Relaxed structures from a DFT study of interstitial O near the interface of amorphous HfO2 on amorphous InGaZn4O7

They can include metastable forms and reference structures, such as a clean host or a free molecule. Learned potentials proposed many of the starting structures, and made any amorphous part.

A periodic cell (Ga11Hf40In11O158Zn44, charge +2), relaxed in HSE06:
264
Lattice="11 0 0 0 11 0 0 0 26.5684" pbc="T T T"
O 4.317 8.724 0.085
O 10.884 7.129 0.575
O 3.087 6.402 0.704
O 9.534 9.556 0.761
In 1.409 2.436 0.869
Zn 7.322 7.019 0.887
O 6.691 8.887 0.99
O 6.223 5.485 1.24
O 5.435 0.196 1.409
Zn 5.962 2.08 1.423
O 1.323 4.446 1.454
Zn 3.683 8.053 1.709
O 1.596 10.159 1.67
In 7.777 10.544 1.656
O 1.63 8.981 1.901
O 10.807 1.758 2.026
Zn 4.418 5.477 2.017
Zn 9.962 8.071 2.155
Zn 3.793 0.342 2.26
O 7.748 1.55 2.265
O 2.62 1.796 2.489
O 5.179 3.503 2.561
O 8.86 4.186 2.747
Zn 6.913 4.44 2.74
O 8.235 7.246 2.739
Ga 9.269 2.426 2.786
Zn 6.4 8.267 2.941
Zn 1.36 5.125 3.217
O 4.689 7.473 3.153
Zn 0.898 1.82 3.68
O 3.311 5.357 3.674
O 0.035 6.474 3.66
O 7.192 9.913 3.696
In 3.643 3.173 3.868
O 10.286 9.15 3.932
O 3.998 10.478 3.967
In 8.995 5.772 4.164
Zn 5.792 0.065 4.422
O 9.894 1.854 4.524
O 1.643 3.46 4.463
O 2.252 8.283 4.497
O 7.05 4.897 4.666
Ga 0.445 7.9 4.739
Zn 10.208 10.948 4.731
Ga 3.636 6.885 4.753
Zn 8.388 8.919 4.901
O 5.043 2.01 4.978
O 1.292 0.278 5.078
Ga 2.736 9.978 5.152
Zn 6.372 3.335 5.506
O 8.286 7.205 5.715
Zn 1.016 4.686 5.934
O 10.019 4.968 5.883
O 5.016 7.288 5.905
Zn 9.565 3.065 6.112
Zn 6.532 6.098 6.2
O 8.966 10.386 6.162
O 2.4 6.062 6.273
O 6.045 10.804 6.392
O 0.132 7.907 6.543
Ga 1.212 1.372 6.624
O 7.767 2.398 6.734
Zn 4.714 1.298 6.761
Zn 5.337 8.951 6.837
O 0.473 3.003 6.935
O 5.319 4.415 6.902
O 3.291 9.486 6.86
Ga 7.715 0.501 6.964
O 2.878 1.119 7.358
In 9.475 6.567 7.361
Zn 10.371 9.546 7.45
Zn 3.72 5.289 7.543
Zn 1.995 7.643 7.586
O 0.105 0.355 7.684
O 7.593 5.53 7.983
O 6.365 8.344 8.406
O 5.247 1.985 8.506
In 6.558 3.648 8.452
Ga 2.665 10.471 8.45
Zn 0.648 3.884 8.741
O 10.689 5.569 8.742
O 9.433 8.377 8.747
O 7.718 0.258 8.759
O 1.388 9.143 8.766
O 2.614 4.149 8.912
O 3.468 6.912 8.879
Zn 3.337 2.358 9.209
Ga 0.246 0.938 9.434
Zn 4.643 8.347 9.528
Zn 5.746 0.507 9.63
In 6.739 6.456 9.644
O 4.177 10.237 9.582
O 2.053 0.785 9.799
O 10.687 2.599 9.826
In 7.746 9.341 9.798
O 5.337 4.901 10.023
In 10.966 8.959 10.343
Zn 8.256 1.369 10.431
O 7.359 3.135 10.408
O 10.125 10.878 10.373
In 3.289 5.514 10.474
Ga 10.29 5.935 10.472
O 8.439 6.127 10.875
O 6.065 7.981 10.893
O 4.073 2.09 11.04
O 0.56 7.125 11.046
O 6.923 10.972 11.09
Zn 5.564 3.354 11.375
In 3.318 -0.001 11.526
O 8.957 8.865 11.487
Zn 8.431 4.278 11.636
O 10.425 4.569 11.719
Zn 10.768 2.639 11.781
O 1.586 9.809 11.901
O 2.294 4.607 12.089
O 3.71 6.917 12.075
Zn 2.067 7.966 12.171
Zn 9.402 10.638 12.229
O 9.076 1.617 12.283
Zn 2.751 2.681 12.409
Zn 8.289 7.397 12.546
Ga 5.153 7.965 12.597
O 4.694 9.755 12.566
Zn 6.353 10.797 12.933
O 1.021 1.843 12.982
Zn 0.55 5.463 13.083
O 5.138 4.027 13.167
O 6.537 7.042 13.432
O 3.714 0.96 13.451
O 8.174 4.117 13.559
Zn 3.481 5.125 13.626
Zn 1.024 10.892 13.695
O 6.529 1.63 13.768
Ga 8.254 2.287 13.846
O 1.375 7.144 13.768
O 9.545 6.673 13.876
O 10.191 9.998 13.867
Zn 6.483 5.098 13.976
Zn 10.727 8.145 14.317
O 7.149 9.608 14.277
O 2.955 3.22 14.412
O 10.924 4.283 14.644
Zn 4.056 10.287 14.6
Hf 4.802 2.251 14.675
O 4.5 8.228 14.704
O 2.162 9.757 14.883
Hf 1.136 2.715 14.988
O 9.277 1.539 15.172
Hf 9.271 5.276 15.341
O 3.087 5.786 15.436
Hf 2.555 7.741 15.402
Hf 8.723 10.351 15.361
Hf 6.499 7.86 15.515
O 0.951 0.892 15.62
O 7.26 5.912 15.615
O 4.757 0.709 16.015
O 5.105 3.796 16.03
O 0.625 7.966 16.143
O 8.458 8.362 16.091
O 8.186 3.784 16.232
O 7.524 0.475 16.555
O 10.225 10.019 16.611
O 1.827 3.334 16.817
Hf 1.285 10.294 16.859
O 5.363 6.575 17
O 5.856 9.112 17.001
Hf 3.379 4.657 17.106
O 9.8 6.04 17.135
Hf 8.723 2.086 17.202
O 2.879 8.78 17.178
Hf 6.578 4.724 17.352
Hf 10.069 8.054 17.431
Hf 5.829 0.076 17.655
O 1.922 0.697 18.096
O 10.236 3.519 18.06
Hf 4.455 7.942 18.158
O 10.132 1.045 18.288
O 7.235 2.868 18.318
O 2.967 6.235 18.327
Hf 0.898 2.312 18.501
O 4.87 4.266 18.486
O 0.299 9.394 18.627
O 7.658 5.848 18.75
O 8.725 8.67 18.892
O 7.463 0.274 19.014
O 4.715 9.885 18.969
O 5.09 1.492 19.219
O 2.3 3.802 19.226
Hf 9.535 5.098 19.174
O 0.306 6.856 19.352
Hf 9.339 10.61 19.535
O 5.584 7.405 19.813
Hf 4.164 3.234 20.068
Hf 1.845 5.68 20.071
Hf 7.629 7.634 20.204
Hf 7.18 1.975 20.281
Hf 1.033 8.758 20.347
O 8.61 3.64 20.378
O 0.603 2.014 20.516
O 2.386 10.284 20.606
Hf 4.34 10.97 20.558
O 10.907 4.665 20.741
O 2.718 7.572 20.654
O 8.961 1.123 20.827
O 8.981 6.407 20.887
O 10.852 10.348 21.02
O 3.297 1.67 21.135
O 5.88 3.408 21.099
O 3.571 5.011 21.188
O 8.34 9.504 21.272
O 6.138 0.515 21.449
Hf 9.975 2.731 21.555
Hf 4.657 7.387 21.641
Hf 1.562 0.727 21.802
O 4.712 9.427 21.893
O 10.919 7.968 22.038
O 6.705 7.945 22.092
O 1.381 5.927 22.313
Hf 10.213 5.888 22.401
Hf 6.653 9.979 22.628
O 7.852 2.531 22.665
O 5.702 5.894 22.667
Hf 9.882 9.862 22.805
Hf 6.538 4.088 22.907
O 10.865 1.204 22.962
O 1.783 3.308 23.031
O 1.449 9.733 23.017
Hf 2.995 4.756 23.148
O 10.268 3.915 23.225
O 8.257 5.513 23.347
O 3.531 7.23 23.359
Hf 1.507 7.698 23.432
O 8.276 10.925 23.477
O 2.474 0.958 23.705
O 4.639 3.527 23.659
O 8.799 8.32 23.778
Hf 7.078 7.093 24.026
O 5.719 0.691 24.358
Hf 0.53 2.569 24.468
O 10.942 6.782 24.453
O 6.09 8.944 24.468
Hf 7.696 1.529 24.559
O 10.661 9.808 24.809
Hf 4.034 1.934 24.881
O 7.237 3.61 24.925
Zn 9.101 4.297 24.891
O 2.415 5.702 24.906
Hf 1.845 10.48 24.934
O 9.531 1.92 25.239
O 2.113 8.462 25.245
O 5.581 6.229 25.254
Hf 3.846 7.184 25.481
O 2.334 2.901 25.626
Hf 9.81 8.099 25.631
O 10.897 4.171 25.731
O 3.623 0.081 25.834
O 8.235 6.869 25.796
O 0.81 0.886 25.996
Zn 5.93 4.47 26.144
Hf 5.596 10.227 26.061
O 7.486 0.245 26.208
Zn 9.938 0.215 26.209
O 5.108 2.718 26.371
Hf 1.058 5.645 26.458

A periodic cell (Ga11Hf40In11O158Zn44, charge -1, net moment 1 μB), relaxed in HSE06:
264
Lattice="11 0 0 0 11 0 0 0 26.5684" pbc="T T T"
O 4.409 8.578 0.171
In 2.249 2.65 0.497
O 2.939 6.435 0.511
O 0.04 7.067 0.553
O 6.748 8.855 1.048
O 9.774 9.419 0.977
Zn 0.131 10.9 0.982
Zn 7.332 6.983 1.102
O 1.872 10.016 1.167
O 1.37 4.354 1.273
O 6.066 5.502 1.309
Zn 2.738 8.321 1.276
Zn 5.931 1.647 1.548
O 5.165 10.835 1.656
In 8.044 10.297 1.757
Zn 4.316 6.045 1.919
Zn 3.285 10.968 2.135
Zn 10.172 7.775 2.192
O 10.636 1.215 2.293
O 7.733 1.23 2.377
O 2.654 1.818 2.377
O 5.34 3.164 2.475
Zn 5.475 9.004 2.593
O 8.799 3.974 2.73
Zn 6.845 4.323 2.669
O 8.447 7.071 2.718
Ga 9.183 2.212 2.897
O 4.043 7.78 2.856
Zn 1.417 5.068 3.024
Zn 0.994 1.803 3.515
O 3.399 5.346 3.553
In 3.713 3.171 3.699
O 0.115 6.407 3.66
O 6.983 9.807 3.681
O 10.182 9.09 3.983
O 3.88 10.586 4.035
In 8.975 5.624 4.112
O 1.658 3.456 4.327
Zn 5.708 0.146 4.383
O 6.997 4.851 4.592
Ga 3.495 6.975 4.595
O 2.103 8.337 4.605
O 9.772 1.842 4.66
Zn 8.22 8.769 4.724
Zn 10.153 10.932 4.681
Ga 0.343 7.867 4.785
O 4.992 2.071 5.013
O 1.217 0.295 5.059
Ga 2.653 10.006 5.192
Zn 6.341 3.345 5.527
O 8.208 7.128 5.707
O 4.961 7.374 5.653
Zn 1.002 4.65 5.792
O 9.989 4.939 5.855
Zn 6.433 6.141 6.02
O 8.841 10.343 6.097
Zn 9.516 3.053 6.16
O 2.353 6.047 6.165
O 5.949 10.82 6.388
Ga 1.14 1.354 6.594
O 0.045 7.882 6.598
Zn 4.636 1.3 6.75
O 7.698 2.403 6.794
Zn 5.247 8.92 6.813
Ga 7.635 0.474 6.928
O 0.476 3.016 6.907
O 5.342 4.528 6.904
O 3.224 9.464 6.9
O 2.81 1.094 7.347
In 9.421 6.524 7.333
Zn 3.67 5.321 7.449
Zn 10.18 9.556 7.367
Zn 1.957 7.675 7.541
O 0.035 0.334 7.672
O 7.644 5.48 8.051
In 6.553 3.66 8.446
O 6.227 8.308 8.404
O 5.191 2.025 8.498
Ga 2.643 10.467 8.48
O 7.653 0.235 8.738
Zn 0.638 3.902 8.695
O 10.688 5.59 8.728
O 9.329 8.399 8.742
O 3.431 6.895 8.753
O 1.381 9.14 8.826
O 2.597 4.165 8.905
Zn 3.299 2.372 9.207
Ga 0.232 0.944 9.409
Zn 5.733 0.523 9.584
In 6.746 6.485 9.616
O 4.164 10.248 9.621
Zn 4.548 8.305 9.668
O 2.036 0.818 9.792
O 10.674 2.613 9.796
In 7.661 9.351 9.828
O 5.345 4.941 10.06
In 10.855 8.96 10.262
Zn 8.259 1.355 10.449
O 7.352 3.124 10.421
In 3.296 5.564 10.412
O 10.093 10.926 10.376
Ga 10.288 5.936 10.459
O 8.451 6.118 10.884
O 6.227 8.045 10.914
O 6.898 0.028 11.091
O 4.049 2.148 11.051
O 0.502 7.173 11.051
Zn 5.561 3.386 11.386
In 3.357 0.045 11.55
O 8.97 8.904 11.494
Zn 8.452 4.268 11.626
O 3.75 7.344 11.566
O 10.478 4.572 11.698
Zn 10.76 2.63 11.758
O 1.605 9.928 11.949
O 2.432 4.75 12.143
Zn 2.03 8.059 12.098
O 9.09 1.612 12.327
Zn 9.466 10.644 12.268
Zn 2.746 2.744 12.402
Zn 8.319 7.404 12.529
Ga 5.189 8.025 12.586
O 4.777 9.827 12.6
O 1.044 1.895 12.953
Zn 6.438 10.839 12.965
Zn 0.583 5.498 13.065
O 5.171 4.035 13.213
O 6.558 7.039 13.404
O 3.76 0.989 13.469
O 8.211 4.11 13.547
O 1.48 7.162 13.711
Zn 1.079 10.89 13.701
O 6.574 1.652 13.828
Zn 3.497 5.014 13.803
Ga 8.307 2.29 13.925
O 9.588 6.663 13.865
O 10.242 9.976 13.898
Zn 6.533 5.112 13.979
Zn 10.778 8.115 14.338
O 7.252 9.611 14.274
O 2.954 3.19 14.406
O 10.959 4.292 14.596
O 4.545 8.168 14.611
Zn 4.102 10.294 14.579
Hf 4.831 2.261 14.708
O 2.237 9.741 14.887
Hf 1.119 2.695 14.996
O 9.373 1.552 15.226
Hf 9.295 5.234 15.328
Hf 2.614 7.73 15.393
Hf 8.816 10.331 15.421
O 3.107 5.776 15.525
Hf 6.584 7.881 15.505
O 1.008 0.845 15.563
O 7.314 5.923 15.601
O 4.786 0.707 16.025
O 5.095 3.785 16.095
O 0.685 7.907 16.124
O 8.517 8.363 16.134
O 8.163 3.743 16.211
O 7.553 0.483 16.52
O 10.328 9.973 16.659
O 1.839 3.338 16.77
Hf 1.38 10.281 16.863
O 5.465 6.629 16.995
O 5.905 9.158 16.951
O 9.835 6.015 17.079
O 2.979 8.77 17.142
Hf 3.417 4.64 17.219
Hf 8.731 2.078 17.306
Hf 6.659 4.784 17.415
Hf 10.192 8.006 17.511
Hf 5.873 0.135 17.652
O 1.999 0.728 18.031
O 10.247 3.486 17.96
Hf 4.561 7.974 18.153
O 10.214 1.022 18.291
O 7.341 3.038 18.434
O 3.048 6.286 18.406
Hf 0.944 2.321 18.489
O 4.975 4.371 18.546
O 0.539 9.295 18.621
O 7.778 5.928 18.783
O 8.847 8.727 18.943
O 4.771 9.927 18.929
O 7.615 0.526 18.957
O 5.071 1.538 19.132
O 2.468 3.805 19.077
Hf 9.689 5.118 19.15
O 0.212 6.741 19.231
Hf 9.371 10.695 19.643
O 5.684 7.484 19.826
Hf 4.228 3.249 20.096
Hf 1.855 5.649 20.093
Hf 7.752 7.657 20.275
O 0.763 1.835 20.433
Hf 7.335 2.134 20.42
O 0.222 4.406 20.359
Hf 1.143 8.881 20.434
Hf 4.42 0.039 20.528
O 8.799 3.726 20.476
O 2.468 10.355 20.69
O 2.688 7.541 20.821
O 9.103 1.256 20.915
O 9.1 6.416 21.009
O 5.936 3.525 21.091
O 10.901 10.377 21.063
O 3.438 1.708 21.232
O 6.278 0.526 21.28
O 3.388 4.813 21.294
O 8.39 9.565 21.27
Hf 10.316 2.858 21.488
Hf 4.73 7.446 21.672
O 4.84 9.489 21.79
Hf 1.66 0.809 21.986
O 0.048 8.045 22.094
O 6.8 7.962 22.16
O 1.226 5.837 22.337
O 5.656 5.938 22.643
Hf 6.701 10.051 22.596
O 1.368 2.955 22.675
O 7.602 2.506 22.776
Hf 10.031 6.149 22.778
Hf 10.042 9.922 22.929
Hf 6.364 4.1 23.03
O 10.83 1.091 23.076
O 10.193 4.063 23.145
O 1.485 9.853 23.116
Hf 2.604 4.39 23.192
Hf 1.668 7.695 23.412
O 3.697 7.672 23.376
O 4.443 3.43 23.565
O 8.124 5.455 23.556
O 8.346 10.832 23.57
O 9.024 8.059 23.715
O 2.654 1 23.838
O 5.788 0.514 23.904
Hf 7.076 7.138 24.137
Hf 0.128 2.663 24.546
O 0.071 6.815 24.544
O 6.115 8.918 24.526
Hf 7.634 1.447 24.625
O 2.465 5.933 24.605
Hf 4.364 1.657 24.726
O 10.728 9.8 24.929
O 6.852 3.547 25.041
O 1.831 3.645 25.139
Zn 8.72 4.259 25.117
Hf 1.867 10.508 25.092
O 9.318 2.183 25.256
O 5.602 6.138 25.252
O 2.157 8.5 25.261
Hf 3.939 7.23 25.399
Hf 9.925 8.118 25.739
O 10.49 4.388 25.754
O 3.768 10.979 25.787
O 8.207 7.083 25.926
O 0.972 1.186 26.068
O 6.12 1.323 26.195
Hf 1.063 5.546 26.185
Hf 5.639 10.095 26.205
O 7.627 10.893 26.187
O 4.176 2.933 26.331
Zn 5.56 4.375 26.301

A periodic cell (Ga11Hf40In11O158Zn44, charge +2, net moment 2 μB), relaxed in HSE06:
264
Lattice="11 0 0 0 11 0 0 0 26.5684" pbc="T T T"
O 4.31 8.742 0.053
O 10.87 7.115 0.57
O 3.11 6.406 0.706
O 9.526 9.546 0.766
In 1.414 2.431 0.871
Zn 7.305 7.023 0.879
O 6.671 8.881 1.008
O 6.216 5.485 1.241
O 5.447 0.207 1.397
Zn 5.973 2.093 1.416
O 1.335 4.444 1.456
O 1.503 10.138 1.587
Zn 3.82 8.042 1.694
In 7.767 10.539 1.655
O 1.612 8.976 1.839
O 10.814 1.756 2.029
Zn 4.4 5.434 2.001
Zn 9.951 8.058 2.154
Zn 3.823 0.363 2.277
O 7.752 1.55 2.253
O 2.626 1.794 2.491
O 5.179 3.502 2.568
O 8.861 4.183 2.75
Zn 6.914 4.45 2.743
O 8.236 7.228 2.739
Ga 9.272 2.423 2.785
Zn 6.444 8.245 2.98
Zn 1.366 5.126 3.22
O 4.72 7.479 3.193
Zn 0.903 1.82 3.683
O 3.316 5.358 3.676
O 0.038 6.472 3.661
O 7.212 9.916 3.706
In 3.646 3.172 3.881
O 10.293 9.146 3.932
O 4.009 10.477 3.969
In 9.002 5.764 4.17
Zn 5.803 0.054 4.434
O 9.896 1.85 4.524
O 1.646 3.46 4.466
O 2.261 8.277 4.516
O 7.054 4.894 4.67
Ga 0.454 7.897 4.74
Zn 10.217 10.946 4.73
Ga 3.641 6.885 4.759
Zn 8.405 8.923 4.92
O 5.048 2.006 4.982
O 1.3 0.277 5.08
Ga 2.743 9.974 5.151
Zn 6.378 3.33 5.509
O 8.289 7.203 5.716
Zn 1.019 4.684 5.94
O 10.022 4.964 5.887
O 5.011 7.275 5.933
Zn 9.571 3.06 6.114
Zn 6.535 6.093 6.205
O 8.98 10.388 6.17
O 2.401 6.055 6.282
O 6.055 10.8 6.4
O 0.132 7.902 6.543
Ga 1.219 1.37 6.627
O 7.773 2.396 6.737
Zn 4.721 1.293 6.766
Zn 5.339 8.947 6.846
O 0.475 3 6.938
O 5.322 4.406 6.905
O 3.303 9.496 6.863
Ga 7.724 0.5 6.97
O 2.884 1.125 7.365
In 9.478 6.566 7.364
Zn 3.728 5.289 7.545
Zn 10.385 9.542 7.456
Zn 1.996 7.634 7.589
O 0.115 0.352 7.688
O 7.595 5.528 7.985
O 6.372 8.343 8.413
O 5.255 1.981 8.51
In 6.562 3.645 8.456
Ga 2.669 10.47 8.452
Zn 0.652 3.882 8.744
O 10.691 5.566 8.743
O 9.44 8.374 8.75
O 7.726 0.258 8.765
O 1.392 9.139 8.763
O 2.618 4.147 8.915
O 3.471 6.912 8.884
Zn 3.341 2.356 9.209
Ga 0.251 0.936 9.437
Zn 4.646 8.346 9.533
Zn 5.75 0.503 9.635
In 6.74 6.455 9.646
O 4.18 10.235 9.586
O 2.057 0.781 9.803
O 10.689 2.597 9.827
In 7.753 9.34 9.8
O 5.339 4.899 10.024
In 10.973 8.958 10.347
Zn 8.259 1.368 10.433
O 7.362 3.134 10.411
O 10.13 10.875 10.376
In 3.291 5.511 10.476
Ga 10.292 5.934 10.473
O 8.441 6.127 10.875
O 6.065 7.977 10.898
O 4.075 2.089 11.042
O 0.564 7.121 11.046
O 6.928 10.969 11.094
Zn 5.566 3.352 11.376
O 8.96 8.863 11.489
In 3.318 10.998 11.527
Zn 8.433 4.279 11.637
O 10.426 4.567 11.719
Zn 10.769 2.638 11.783
O 1.587 9.804 11.901
O 2.293 4.605 12.089
O 3.712 6.909 12.083
Zn 2.07 7.962 12.173
Zn 9.402 10.637 12.23
O 9.078 1.616 12.284
Zn 2.752 2.68 12.408
Zn 8.288 7.396 12.547
Ga 5.153 7.963 12.601
O 4.693 9.753 12.567
Zn 6.353 10.795 12.934
O 1.023 1.84 12.981
Zn 0.552 5.461 13.083
O 5.138 4.025 13.168
O 6.538 7.041 13.435
O 3.715 0.958 13.452
O 8.174 4.116 13.559
Zn 3.482 5.128 13.623
Zn 1.023 10.891 13.695
O 6.529 1.629 13.767
Ga 8.254 2.286 13.846
O 1.373 7.143 13.768
O 9.544 6.671 13.876
O 10.19 9.997 13.868
Zn 6.483 5.098 13.977
Zn 10.725 8.144 14.317
O 7.148 9.607 14.279
O 2.956 3.22 14.411
O 10.924 4.281 14.643
Zn 4.055 10.286 14.601
Hf 4.802 2.251 14.674
O 4.5 8.229 14.706
O 2.16 9.756 14.882
Hf 1.136 2.714 14.986
O 9.275 1.538 15.173
Hf 9.27 5.274 15.34
O 3.086 5.785 15.434
Hf 2.554 7.74 15.401
Hf 8.722 10.35 15.363
Hf 6.499 7.86 15.516
O 0.95 0.892 15.62
O 7.259 5.911 15.616
O 4.756 0.709 16.016
O 5.105 3.796 16.03
O 0.625 7.965 16.142
O 8.458 8.36 16.091
O 8.183 3.783 16.231
O 7.523 0.473 16.557
O 10.225 10.018 16.611
O 1.827 3.333 16.816
Hf 1.284 10.294 16.857
O 5.361 6.575 16.998
O 5.855 9.113 17.003
Hf 3.377 4.658 17.104
O 9.798 6.038 17.133
Hf 8.722 2.087 17.201
O 2.877 8.782 17.176
Hf 6.575 4.724 17.35
Hf 10.071 8.052 17.432
Hf 5.827 0.076 17.656
O 1.921 0.696 18.097
O 10.235 3.518 18.058
Hf 4.453 7.944 18.155
O 10.131 1.045 18.287
O 7.232 2.869 18.317
O 2.962 6.236 18.323
Hf 0.896 2.312 18.499
O 4.867 4.269 18.484
O 0.3 9.394 18.625
O 7.657 5.852 18.748
O 8.723 8.671 18.888
O 7.459 0.276 19.016
O 4.711 9.886 18.97
O 5.087 1.494 19.219
O 2.296 3.805 19.223
Hf 9.536 5.099 19.17
O 0.298 6.854 19.342
Hf 9.335 10.612 19.534
O 5.578 7.401 19.808
Hf 4.159 3.236 20.066
Hf 1.839 5.683 20.065
Hf 7.626 7.627 20.192
Hf 7.177 1.979 20.281
Hf 1.031 8.764 20.345
O 8.608 3.643 20.375
O 0.602 2.017 20.514
O 2.713 7.574 20.649
O 2.384 10.287 20.615
Hf 4.338 10.973 20.559
O 10.905 4.666 20.738
O 8.959 1.127 20.825
O 8.979 6.406 20.884
O 10.849 10.354 21.016
O 3.294 1.674 21.133
O 5.875 3.413 21.097
O 3.563 5.012 21.187
O 8.34 9.505 21.267
O 6.135 0.519 21.451
Hf 9.974 2.736 21.551
Hf 4.652 7.387 21.636
Hf 1.559 0.734 21.805
O 4.716 9.425 21.888
O 10.915 7.971 22.029
O 6.706 7.938 22.08
O 1.374 5.93 22.31
Hf 10.206 5.892 22.4
Hf 6.666 9.97 22.608
O 7.844 2.536 22.66
O 5.692 5.898 22.67
Hf 9.887 9.867 22.806
Hf 6.527 4.093 22.906
O 10.86 1.208 22.963
O 1.772 3.304 23.029
O 1.424 9.741 23.021
Hf 2.98 4.755 23.145
O 10.259 3.921 23.223
O 8.248 5.516 23.345
O 3.522 7.234 23.354
Hf 1.498 7.702 23.427
O 8.274 10.93 23.468
O 2.48 0.953 23.703
O 4.628 3.534 23.658
O 8.796 8.324 23.772
Hf 7.074 7.099 24.021
O 5.711 0.714 24.379
O 10.933 6.788 24.441
Hf 7.691 1.534 24.546
Hf 0.514 2.577 24.473
O 6.099 8.96 24.455
O 10.649 9.815 24.817
Hf 4.023 1.945 24.888
O 7.224 3.614 24.921
Zn 9.088 4.304 24.889
O 2.403 5.706 24.905
Hf 1.835 10.488 24.937
O 9.518 1.936 25.236
O 2.102 8.467 25.239
O 5.577 6.244 25.253
Hf 3.834 7.186 25.472
O 2.32 2.914 25.625
Hf 9.805 8.098 25.631
O 10.882 4.182 25.732
O 3.611 0.098 25.844
O 8.226 6.874 25.792
O 0.791 0.902 25.981
Hf 5.594 10.244 26.047
Zn 5.922 4.481 26.137
O 7.5 0.235 26.198
Zn 9.914 0.217 26.198
O 5.088 2.739 26.383
Hf 1.053 5.64 26.462
